First-principles data

crystal & symmetry & system & method & remark & result \\
\hline
4H-SiC & P6$_3$mc & magnesium-carbon pair ($\mathrm{Mg_{Si}}$–$\mathrm{C_{Si}}$), one Si(h) and one Si(k) site, total magnetic moment 2 μB in charge state 0 and 1 μB in charge state -1, metastable configuration for charge -1 & r2SCAN + one-dimensional multiphonon theory with HSE06 coupling & the spin is unsure; near or past the s-wave limit, so it only shows fast capture; such values missed their lab check badly, and real capture can be far faster & direct multiphonon capture cross-section at 300 K (hole capture at charge -1) 4.6e-14 cm² \\
α-Al$_2$O$_3$ & - & copper interstitial, total spin moment of 1 μB in the 0 charge state and 0 μB in the -1 charge state, with a metastable structure in the 0 charge state & DD-r2SCAN + one-dimensional multiphonon theory with HSE06 coupling & one charge is never the lowest (negative U); one vibration describes it poorly; from an extrapolated curve; near or past the s-wave limit, so it only shows fast capture; such values missed their lab check badly, and real capture can be far faster & direct multiphonon capture cross-section at 300 K (electron capture at charge 0) 3.6e-13 cm² \\
Ge & - & nitrogen-boron pair ($\mathrm{N_{Ge}}$–$\mathrm{B_{Ge}}$), total spin moment of 0 μB in the 0 charge state and 1 μB in the -1 charge state & HISS + one-dimensional multiphonon theory with HSE06 coupling & the pair isn't bound at some charges; from an extrapolated curve; other routes probably dominate; such values missed their lab check badly, and real capture can be far faster & direct multiphonon capture cross-section at 300 K (hole capture at charge -1) 9.1e-23 cm² \\
HfZrO$_4$ & Pc & hydrogen-carbon pair ($\mathrm{H_{i}}$–$\mathrm{C_{O}}$), at an O site coordinated by 2 Hf and 1 Zr (mean distance 2.11 Å), magnetic moment 1 μB in charge state 0 and 0 μB in charge state -1, metastable configuration in charge state -1 & HSE06 + one-dimensional multiphonon theory & one charge is never the lowest (negative U); the host also self-traps holes; from an extrapolated curve; other routes probably dominate; depends on where the coupling is taken; such values missed their lab check badly, and real capture can be far faster & direct multiphonon capture cross-section at 300 K (hole capture at charge -1) 1.8e-19 cm²; direct multiphonon capture cross-section at 150 K (hole capture at charge -1) 3.8e-20 cm²; direct multiphonon capture cross-section at 450 K (hole capture at charge -1) 1.4e-18 cm²; direct multiphonon capture coefficient at 300 K (hole capture at charge -1) 1.3e-12 cm³/s; activation energy of the capture cross-section near 300 K (hole capture at charge -1) 0.10 eV \\
GaN & - & magnesium-lithium pair ($\mathrm{Mg_{Ga}}$–$\mathrm{Li_{Ga}}$), total spin moment of 2 μB in the +1 charge state and 1 μB in the 0 charge state & DD-r2SCAN + one-dimensional multiphonon theory with HSE06 coupling & the same atoms are lower as another defect; from an extrapolated curve; other routes probably dominate; such values missed their lab check badly, and real capture can be far faster & direct multiphonon capture cross-section at 300 K (hole capture at charge 0) 1.4e-16 cm² \\
cubic Y$_2$O$_3$ & Ia$\bar{3}$ & cobalt atom occupying an yttrium lattice site, 6-fold O-coordinated Y site, mean distance 2.28 Å, total magnetic moment 4 μB for q = 0 and 3 μB for q = -1 & HISS + one-dimensional multiphonon theory with HSE06 coupling & the carrier changes its orbital on the way; a real capture probably passes through an excited state; the host also self-traps holes; from an extrapolated curve; near or past the s-wave limit, so it only shows fast capture; such values missed their lab check badly, and real capture can be far faster & direct multiphonon capture cross-section at 300 K (hole capture at charge -1) 6.6e-15 cm² \\
anatase (TiO$_2$) & - & magnesium atom occupying a titanium lattice site, total spin moment of 1 μB in the -1 charge state and 0 μB in the -2 charge state & HISS + one-dimensional multiphonon theory with HSE06 coupling & one charge is never the lowest (negative U); the carrier changes its orbital on the way; other routes probably dominate; such values missed their lab check badly, and real capture can be far faster & direct multiphonon capture cross-section at 300 K (electron capture at charge -1) 2.4e-21 cm² \\
GaAs & - & hydrogen-vacancy pair ($\mathrm{H_{i}}$–$\mathrm{V_{Ga}}$), total spin moment of 1 μB in the -1 charge state and 0 μB in the -2 charge state & HSE06 + one-dimensional multiphonon theory & from an extrapolated curve; other routes probably dominate; such values missed their lab check badly, and real capture can be far faster & direct multiphonon capture cross-section at 300 K (hole capture at charge -2) 1.1e-16 cm²; direct multiphonon capture cross-section at 150 K (hole capture at charge -2) 3.3e-18 cm²; direct multiphonon capture cross-section at 450 K (hole capture at charge -2) 8.8e-16 cm²; direct multiphonon capture coefficient at 300 K (hole capture at charge -2) 1.6e-09 cm³/s; activation energy of the capture cross-section near 300 K (hole capture at charge -2) 0.14 eV \\
rhombohedral LaAlO3 & R-3c & vanadium (V, which isn't a vacancy) on Al's site, net spin 2 μB at charge 0 and 3 μB at charge -1 & HISS + one-dimensional multiphonon theory with HSE06 coupling & such values missed their lab check badly, and real capture can be far faster & direct multiphonon capture cross-section at 300 K (electron capture at charge 0) 7.7e-17 cm² \\
hexagonal La$_2$O$_3$ & - & carbon atom occupying an oxygen lattice site, total spin moment of 1 μB in the +1 charge state and 2 μB in the 0 charge state, with a metastable structure in the +1 charge state & HISS + one-dimensional multiphonon theory with HSE06 coupling & one charge is never the lowest (negative U); a lower electronic state was found; the host also self-traps holes; depends on where the coupling is taken; such values missed their lab check badly, and real capture can be far faster & direct multiphonon capture cross-section at 300 K (hole capture at charge 0) 3.2e-22 cm² \\
α-quartz SiO$_2$ & - & hydrogen-germanium pair ($\mathrm{H_{i}}$–$\mathrm{Ge_{Si}}$), total spin moment of 1 μB in the 0 charge state and 0 μB in the -1 charge state & r2SCAN + one-dimensional multiphonon theory with HSE06 coupling & it has rearranged away from the named sites; one charge is never the lowest (negative U); such values missed their lab check badly, and real capture can be far faster & direct multiphonon capture cross-section at 300 K (electron capture at charge 0) 3.7e-17 cm² \\
ZnTe & - & antimony atom occupying a zinc lattice site, total spin moment of 1 μB in the 0 charge state and 0 μB in the -1 charge state & HSE06 + one-dimensional multiphonon theory & one vibration describes it poorly; such values missed their lab check badly, and real capture can be far faster & direct multiphonon capture cross-section at 300 K (electron capture at charge 0) 1.6e-18 cm²; direct multiphonon capture cross-section at 150 K (electron capture at charge 0) 5.2e-19 cm²; direct multiphonon capture cross-section at 450 K (electron capture at charge 0) 3.1e-18 cm²; direct multiphonon capture coefficient at 300 K (electron capture at charge 0) 5.3e-11 cm³/s; activation energy of the capture cross-section near 300 K (electron capture at charge 0) 0.05 eV \\
β-Ga$_2$O$_3$ & - & vacancy-zirconium pair ($\mathrm{V_{Ga}}$–$\mathrm{Zr_{Ga}}$), on Ga bonded to 4 O at 1.84 Å on average and Ga bonded to 4 O at 1.84 Å on average, magnetization 2 μB per cell at charge +2 and 1 μB per cell at charge +1 & DD-r2SCAN + one-dimensional multiphonon theory with HSE06 coupling & the same atoms are lower as another defect; one charge is never the lowest (negative U); the pair isn't bound at some charges; the carrier changes its orbital on the way; one vibration describes it poorly; the host also self-traps holes; from an extrapolated curve; other routes probably dominate; the repulsion is overstated; such values missed their lab check badly, and real capture can be far faster & direct multiphonon capture cross-section at 300 K (hole capture at charge +1) 2.6e-20 cm² \\
CdTe & - & molybdenum atom occupying a cadmium lattice site, total spin moment of 3 μB in the +1 charge state and 4 μB in the 0 charge state & DD-r2SCAN + one-dimensional multiphonon theory with HSE06 coupling & from an extrapolated curve; other routes probably dominate; such values missed their lab check badly, and real capture can be far faster & direct multiphonon capture cross-section at 300 K (electron capture at charge +1) 2.1e-22 cm² \\
baddeleyite-type HfO$_2$ & - & lithium-tin pair ($\mathrm{Li_{i}}$–$\mathrm{Sn_{Hf}}$), total spin moment of 1 μB in the 0 charge state and 0 μB in the -1 charge state, with a metastable structure in the 0 charge state & r2SCAN + one-dimensional multiphonon theory with HSE06 coupling & one charge is never the lowest (negative U); such values missed their lab check badly, and real capture can be far faster & direct multiphonon capture cross-section at 300 K (electron capture at charge 0) 1.6e-14 cm² \\
diamond cubic Si & Fd-3m & Sb on Si's site next to interstitial Si, net spin 0 μB at charge +1 and 1 μB at charge 0, in a metastable form at charge +1 & HSE06 + one-dimensional multiphonon theory & it has rearranged away from the named sites; other routes probably dominate; such values missed their lab check badly, and real capture can be far faster & direct multiphonon capture cross-section at 300 K (hole capture at charge 0) 2.5e-19 cm²; direct multiphonon capture cross-section at 150 K (hole capture at charge 0) 2.9e-20 cm²; direct multiphonon capture cross-section at 450 K (hole capture at charge 0) 8.2e-19 cm²; direct multiphonon capture coefficient at 300 K (hole capture at charge 0) 3.9e-12 cm³/s; activation energy of the capture cross-section near 300 K (hole capture at charge 0) 0.08 eV \\
InGaZnO$_4$ & P2/m & vacancy-zinc pair ($\mathrm{V_{Ga}}$–$\mathrm{Zn_{Ga}}$), ordered-cation model, N↑ − N↓ equivalent to 3 μB at q = +1 and 2 μB at q = 0, q = +1 not in its lowest-energy configuration but a metastable one & HSE06 + one-dimensional multiphonon theory & the same atoms are lower as another defect; the carrier changes its orbital on the way; from an extrapolated curve; other routes probably dominate; depends on where the coupling is taken; such values missed their lab check badly, and real capture can be far faster & direct multiphonon capture cross-section at 300 K (electron capture at charge +1) 5.4e-22 cm²; direct multiphonon capture cross-section at 150 K (electron capture at charge +1) 1.2e-23 cm²; direct multiphonon capture cross-section at 450 K (electron capture at charge +1) 9.2e-21 cm²; direct multiphonon capture coefficient at 300 K (electron capture at charge +1) 1.3e-14 cm³/s; activation energy of the capture cross-section near 300 K (electron capture at charge +1) 0.18 eV \\
zinc-blende GaP & F-43m & vacancy of P, net spin 0 μB at charge +1 and 1 μB at charge 0 & HSE06 + one-dimensional multiphonon theory & one charge is never the lowest (negative U); from an extrapolated curve; such values missed their lab check badly, and real capture can be far faster & direct multiphonon capture cross-section at 300 K (hole capture at charge 0) 4.3e-20 cm²; direct multiphonon capture cross-section at 150 K (hole capture at charge 0) 3.3e-23 cm²; direct multiphonon capture cross-section at 450 K (hole capture at charge 0) 1.6e-18 cm²; direct multiphonon capture coefficient at 300 K (hole capture at charge 0) 6.1e-13 cm³/s; activation energy of the capture cross-section near 300 K (hole capture at charge 0) 0.26 eV \\
AlN & - & phosphorus atom occupying an aluminum lattice site, total spin moment of 0 μB in the 0 charge state and 1 μB in the -1 charge state & HISS + one-dimensional multiphonon theory with HSE06 coupling & one charge is never the lowest (negative U); the carrier changes its orbital on the way; from an extrapolated curve; such values missed their lab check badly, and real capture can be far faster & direct multiphonon capture cross-section at 300 K (electron capture at charge 0) 5.9e-16 cm² \\
bixbyite In2O3 & Ia-3 & Cd on In's site, on the In site with 6 O neighbours at a mean 2.19 Å, net spin 1 μB at charge 0 and 0 μB at charge -1 & HSE06 + one-dimensional multiphonon theory & the host also self-traps holes; from an extrapolated curve; near or past the s-wave limit, so it only shows fast capture; such values missed their lab check badly, and real capture can be far faster & direct multiphonon capture cross-section at 300 K (hole capture at charge -1) 3.8e-14 cm²; direct multiphonon capture cross-section at 150 K (hole capture at charge -1) 5.9e-14 cm²; direct multiphonon capture cross-section at 450 K (hole capture at charge -1) 3.3e-14 cm²; direct multiphonon capture coefficient at 300 K (hole capture at charge -1) 2e-07 cm³/s; activation energy of the capture cross-section near 300 K (hole capture at charge -1) -0.01 eV \\
zinc-blende BN & - & hydrogen interstitial, total spin moment of 1 μB in the 0 charge state and 0 μB in the -1 charge state, with a metastable structure in the 0 charge state & HSE06 + one-dimensional multiphonon theory & from an extrapolated curve; other routes probably dominate; such values missed their lab check badly, and real capture can be far faster & direct multiphonon capture cross-section at 300 K (hole capture at charge -1) 1e-18 cm²; direct multiphonon capture cross-section at 150 K (hole capture at charge -1) 1.8e-18 cm²; direct multiphonon capture cross-section at 450 K (hole capture at charge -1) 1e-18 cm²; direct multiphonon capture coefficient at 300 K (hole capture at charge -1) 1.2e-11 cm³/s; activation energy of the capture cross-section near 300 K (hole capture at charge -1) -0.01 eV \\
beta-Si3N4 & P63/m & C on Si's site next to a vacancy of N, on the N site with 3 Si neighbours at a mean 1.74 Å, net spin 0 μB at charge -1 and 1 μB at charge -2, in a metastable form at charge -2 & DD-r2SCAN + one-dimensional multiphonon theory with HSE06 coupling & such values missed their lab check badly, and real capture can be far faster & direct multiphonon capture cross-section at 300 K (electron capture at charge -1) 6.2e-18 cm² \\